- gas-phase reaction Al(CH3)ClI → AlCl + CH3I: optB88-vdW//PBE0-D3(BJ) (remark: the same calculation in ωB97M-V missed its lab check on main-group barriers) activation enthalpy at 298 K (one step) 338.9 kJ mol⁻¹
- model SiOCH: methylated a-SiO$_{2}$, 2.8 Si-CH$_{3}$ nm⁻², 1.4 OH nm⁻², reaction O-H* + Si2Cl6 → O-Si(SiCl3)Cl2* + HCl at a full inhibitor layer of (dimethylamino)trimethylsilane (bound by SiMe3(NMe2) + H* → SiC3H9* + C2H7N; 0.7 per nm²), 1.45 nm² cell, gas at 10 Pa: transition-state theory on rev-vdW-DF2//r2SCAN+rVV10 (remark: not checked against measurements; one patch of a glass that a learned potential made; the slab may have a lower form; with estimated vibrations) base-10 logarithm of the per-site net rate in s⁻¹ at 250 °C, assuming no competing reactions -10.7, base-10 logarithm of the per-site net rate in s⁻¹ at 400 °C, assuming no competing reactions -8.7, base-10 logarithm of the per-site net rate in s⁻¹ at 550 °C, assuming no competing reactions -7.3
- cubic Si (Fd$\bar{3}$m), (111) cleavage with Bi replacing Si atoms at the fracture plane, 1.95 Bi per nm² or 1 per 4 primitive cells of the plane, neutral cell, cut between atomic planes 2.36 Å apart, with Bi on the relaxed surface after cleaving: DFT-r2SCAN q$_{Bader}$(Bi) 0.06 e, d$_{min}$(Bi-Si) 2.663 Å, height of bismuth relative to the outermost substrate atom 0.31 Å, Bi magnetic moment 0.01 μ_B
- gas-phase reaction CH3CH2CH2CH2CH3 → CH3CH2CH2CH2 + CH3: a collision-limit estimate on PBE0-D3(BJ) with Lindemann falloff (remark: not checked against measurements) lg(k$_{upper}$ / s⁻¹) at 300 °C, 100 Pa of N$_{2}$ -13.4
- pristine p(2×2) Si(100) with tilted dimers versus an amorphous Al$_{2}$O$_{3}$ surface with a coverage of 7.2 OH per nm², initial uptake of BCl3 with no inhibitor, precursor at 10 Pa: transition-state theory on rev-vdW-DF2//r2SCAN+rVV10 (no better than guessing on published processes) (remark: this method missed its lab check on sticking probabilities; first steps on ideal surfaces, not a film's selectivity; one patch of a glass that a learned potential made; the slab has a lower form; this approach missed its lab check on selectivity; uptake on bare Si may be too high) log10 of the uptake-rate selectivity for bare Si over Al$_{2}$O$_{3}$ at 400 °C -0.8
- the reaction SiBr2N(CH3)2* → SiBrN(CH3)2* + Br* on Si-terminated C54-TiSi2(111): harmonic transition-state theory on rev-vdW-DF2 (remark: this method missed its lab check on barriers) log10 k$_{fwd}$ (s⁻¹) at 200 °C 8.1, log10 k$_{fwd}$ (s⁻¹) at 300 °C 8.9, log10 k$_{fwd}$ (s⁻¹) at 400 °C 9.5, base-10 logarithm of the per-site reverse rate constant in s⁻¹ at 300 °C and unit coverages 9.7
- amorphous InGaZnO4, In atom (bonded to 5 O; to 4 O without the defect; 2.91 Å from the defect) at an O vacancy holding two H (charge 0; as two H on metals; the missing O was bonded to 2 In and 1 Ga; nearest metals In at 2.0 Å, Ga at 2.0 Å, In at 2.9 Å, Ga at 3.6 Å and Ga at 3.9 Å): DFT-r2SCAN (remark: such values missed their lab check, which had only other elements; a learned potential made the glass; includes a lasting rearrangement of the glass) ¹¹⁵In NMR quadrupolar coupling parameter C_Q 269 MHz, quadrupolar asymmetry 0.46
- Ru(0001), with a full layer of H in fcc hollows, C atom (in C6H19N2Si, which has no bond to the surface; bonded to 3 H and N; C-N 1.46 Å) of reacted SiMe2(NMe2)2 (turned into C6H19N2Si (with H from the slab, with no bond to the surface)), coverage 0.99 per nm²: r2SCAN ΔSCF on r2SCAN+rVV10 geometries (remark: not checked against measurements; other products may be lower; the hole is probably overscreened in this small cell; a charge-transfer final state, so the main line may lie higher) C 1s core-level shift (CLS) referenced to C with 3 H and one N as neighbors in the free SiMe2(NMe2)2 molecule, with the adsorbate-free substrate's work function added 0.63 eV, final-state (screening) part of the C 1s shift (relative to C bonded to 3 H and N in gaseous SiMe2(NMe2)2, after adding the adsorbate-free surface's work function) -1.43 eV
- tetragonal CaPt$_{2}$Ge$_{2}$ (P4/nmm): DFT-PBEsol (remark: not checked against measurements; the lattice has imaginary phonons at 295 K in one or more functionals) (ρ₀λ)_a, constant mean free path 9.24 ×10⁻¹⁶ Ω m², c-axis ρ₀λ figure of merit in the constant-mean-free-path approximation 75.9 ×10⁻¹⁶ Ω m², (ρ₀λ)_avg, average over transport directions, constant mean free path 13.1 ×10⁻¹⁶ Ω m²
- gaseous B(OH)2, name: dihydroxoboron: ωB97M-V without VV10//ωB97X-D3(BJ) (remark: not checked against measurements) electronic contribution to the mean static polarizability 4.42 Å3
- monoclinic Nb$_{6}$C$_{5}$, r2SCAN structure, axes c < a < b: r2SCAN + Boltzmann transport with a constant mean free path (remark: not checked against measurements) transverse orbital magnetoresistance Δρ/ρ at Bλ = 100 T nm (averaged over three axes) 2.2 %, transverse orbital magnetoresistance Δρ/ρ at Bλ = 1000 T nm (averaged over three axes) 70 %, relative resistivity change from orbital motion in a longitudinal magnetic field, averaged over three axes at Bℓ = 100 T nm 0.95 %, relative resistivity change from orbital motion in a longitudinal magnetic field, averaged over three axes at Bℓ = 1000 T nm 20 %
- amorphous InGaO_x (In/Ga = 1/1), O atom (bonded to 2 In and 1 Ga; to 2 In and 2 Ga without the defect; 3.46 Å from the defect) at interstitial H (charge -1; as a hydroxyl; nearest metals In at 2.4 Å, Ga at 2.5 Å, In at 2.5 Å, In at 2.7 Å and Ga at 3.0 Å): HSE06 on r2SCAN geometries (remark: such values missed their lab check; a learned potential made the glass; metals trap two of the electrons, and in HSE06 such forms are almost never as stable as charge +1; includes a lasting rearrangement of the glass) ¹⁷O quadrupolar coupling constant C_Q 4.54 MHz